Simulation summary

r²SCAN predicts that an O atom (bonded to 1 In, 1 Ga and 2 Zn; 2.48 Å from the defect) at interstitial H (charge -1; as a hydroxyl; nearest metals Zn at 2.4 Å, Zn at 2.5 Å, Ga at 2.5 Å, Zn at 2.9 Å and Zn at 3.1 Å) in amorphous InGaZnO4 quenched at 270 K/ps (remark: not checked against measurements; a learned potential made the glass; metals trap two of the electrons, and in HSE06 such forms are almost never as stable as charge +1; without the cell's charged background, about 0.2 eV higher per unit of positive charge; with the core hole its sign may differ) has an initial-state O 1s binding-energy shift (relative to its element's mean in the defect-free film) of 0.15 eV and an initial-state O 1s binding-energy shift (relative to the same atom without the defect) of 0.10 eV.
r²SCAN predicts that an O atom (bonded to 2 In, 1 Ga and 1 Zn; to 2 In and 1 Ga without the defect; 3.46 Å from the defect) at an O vacancy holding one H (charge -1; as H on metal; the missing O was bonded to 2 In and 2 Zn; nearest metals In at 2.1 Å, Zn at 2.2 Å, Zn at 2.3 Å, In at 2.4 Å and In at 2.8 Å) in a-In–Ga–Zn–O with cation ratio In:Ga:Zn = 4:2:3 (remark: not checked against measurements; a learned potential made the glass; it may ionize in a larger cell; metals trap two of the electrons, and in HSE06 such forms are almost never as stable as charge +1; without the cell's charged background, about 0.2 eV higher per unit of positive charge; with the core hole its sign may differ) has an initial-state O 1s binding-energy shift (relative to its element's mean in the defect-free film) of -0.07 eV and an initial-state O 1s binding-energy shift (relative to the same atom without the defect) of 0.33 eV.
r²SCAN predicts that an O vacancy holding one H (charge +1) in indium zinc oxide (amorphous, 5 In per 1 Zn) (remark: not checked against measurements; a learned potential made the glass; without the cell's charged background, about 0.2 eV higher per unit of positive charge; with the core hole its sign may differ) has an initial-state O 1s binding-energy shift (averaged over the O within 4 Å of the defect, relative to the same atoms without it, mean over 6 sites) of 0.12 eV, an initial-state O 1s binding-energy shift (averaged over the O within 4 Å of the defect, relative to the same atoms without it, lowest of 6 sites) of 0.03 eV and an initial-state O 1s binding-energy shift (averaged over the O within 4 Å of the defect, relative to the same atoms without it, highest of 6 sites) of 0.19 eV.
r²SCAN predicts that an O atom (bonded to 2 Ga and 1 Zn; 2.69 Å from the defect) at an O vacancy holding two H (charge +2; as one H on metal and a hydroxyl; the missing O was bonded to 2 In and 2 Zn; nearest metals Zn at 1.8 Å, In at 2.1 Å, In at 2.4 Å, Zn at 3.0 Å and Ga at 3.4 Å) in a-In–Ga–Zn–O with cation ratio In:Ga:Zn = 1:1:2 (remark: not checked against measurements; a learned potential made the glass; without the cell's charged background, about 0.2 eV higher per unit of positive charge; with the core hole its sign may differ) has an initial-state O 1s binding-energy shift (relative to its element's mean in the defect-free film) of -0.21 eV and an initial-state O 1s binding-energy shift (relative to the same atom without the defect) of 0.03 eV.
r²SCAN predicts that an O atom (bonded to 1 In, 1 Ga and 2 Zn; 3.33 Å from the defect) at an O vacancy holding one H (charge +1; as H on metal; the missing O was bonded to 2 In and 1 Zn; nearest metals Zn at 1.8 Å, In at 2.0 Å, In at 2.3 Å, In at 3.3 Å and Zn at 3.5 Å) in a-In–Ga–Zn–O with cation ratio In:Ga:Zn = 2:1:3 (remark: not checked against measurements; a learned potential made the glass; without the cell's charged background, about 0.2 eV higher per unit of positive charge; with the core hole its sign may differ) has an initial-state O 1s binding-energy shift (relative to its element's mean in the defect-free film) of -0.19 eV and an initial-state O 1s binding-energy shift (relative to the same atom without the defect) of -0.13 eV.
r²SCAN predicts that an O atom (bonded to 1 In and 2 Ga; 3.23 Å from the defect) at interstitial H (charge -1; as H on metal; nearest metals Ga at 1.7 Å, Ga at 1.7 Å, Ga at 2.8 Å, Ga at 3.1 Å and Zn at 3.3 Å) in amorphous In-Ga-Zn oxide (In:Ga:Zn = 2:1:1) (remark: not checked against measurements; a learned potential made the glass; usually not the lowest form at this charge; without the cell's charged background, about 0.2 eV higher per unit of positive charge; with the core hole its sign may differ) has an initial-state O 1s binding-energy shift (relative to its element's mean in the defect-free film) of -0.27 eV and an initial-state O 1s binding-energy shift (relative to the same atom without the defect) of -0.07 eV.
r²SCAN gives an O atom (neighbours Zn at 1.90 Å (which has 4 O), Zn at 1.91 Å (4 O), Zn at 1.98 Å (4 O)) in amorphous In-Ga-Zn oxide (In:Ga:Zn = 5:1:6) (defect-free, quenched sample 3) (remark: not checked against measurements; a learned potential made the glass) an initial-state O 1s binding-energy shift (relative to its element's mean in the defect-free film) of 0.18 eV.
r²SCAN gives an O atom (bonded to 1 In, 2 Ga and 1 Zn; 3.07 Å from the defect) at interstitial H (charge -1; as H on metal; nearest metals Zn at 1.6 Å, In at 2.3 Å, In at 2.6 Å, Ga at 3.4 Å and In at 3.6 Å) in a-In–Ga–Zn–O with cation ratio In:Ga:Zn = 2:2:1 (remark: not checked against measurements; a learned potential made the glass; usually not the lowest form at this charge; without the cell's charged background, about 0.2 eV higher per unit of positive charge; with the core hole its sign may differ) an initial-state O 1s binding-energy shift (relative to its element's mean in the defect-free film) of 0.16 eV and an initial-state O 1s binding-energy shift (relative to the same atom without the defect) of -0.06 eV.
PBEsol on HSE06 geometries gives the model's only O atom bonded to four Al in the amorphous Al2O3 in a stack of Al2O3/SiO2 on Si(001) (remark: atoms' shifts narrowly missed their lab check; one small model of the interface; includes this model's interface dipole) an initial-state O 1s binding-energy shift (relative to the mean line inside the amorphous SiO2 on the channel's upper face) of -0.09 eV.
r²SCAN predicts that an O atom (bonded to 1 In, 1 Ga and 2 Zn; 3.52 Å from the defect) at interstitial H (charge +1; as a hydroxyl; nearest metals Zn at 2.3 Å, Zn at 2.5 Å, Zn at 2.5 Å, In at 2.6 Å and In at 2.7 Å) in amorphous In-Ga-Zn oxide (In:Ga:Zn = 3:1:2) (remark: not checked against measurements; a learned potential made the glass; without the cell's charged background, about 0.2 eV higher per unit of positive charge; with the core hole its sign may differ) has an initial-state O 1s binding-energy shift (relative to its element's mean in the defect-free film) of 0.26 eV and an initial-state O 1s binding-energy shift (relative to the same atom without the defect) of 0.01 eV.
r²SCAN predicts that an O atom (bonded to 3 In and 1 Zn; 3.70 Å from the defect) at interstitial H (charge -1; as H on metal; nearest metals In at 2.0 Å, In at 2.0 Å, Zn at 2.4 Å, Zn at 2.8 Å and In at 3.6 Å) in a-In–Ga–Zn–O with cation ratio In:Ga:Zn = 5:1:3 (remark: not checked against measurements; a learned potential made the glass; usually not the lowest form at this charge; without the cell's charged background, about 0.2 eV higher per unit of positive charge; with the core hole its sign may differ) has an initial-state O 1s binding-energy shift (relative to its element's mean in the defect-free film) of -0.28 eV and an initial-state O 1s binding-energy shift (relative to the same atom without the defect) of 0.09 eV.
r²SCAN gives an O atom (bonded to 2 In and 2 Ga; 2.49 Å from the defect) at an O vacancy holding one H (charge +1; as H on metal; the missing O was bonded to 1 In and 2 Ga; nearest metals Ga at 2.1 Å, Ga at 2.4 Å, In at 2.7 Å, Zn at 3.2 Å and Zn at 3.2 Å) in a-In–Ga–Zn–O with cation ratio In:Ga:Zn = 2:1:2 (remark: not checked against measurements; a learned potential made the glass; without the cell's charged background, about 0.2 eV higher per unit of positive charge; with the core hole its sign may differ) an initial-state O 1s binding-energy shift (relative to its element's mean in the defect-free film) of 0.06 eV and an initial-state O 1s binding-energy shift (relative to the same atom without the defect) of -0.26 eV.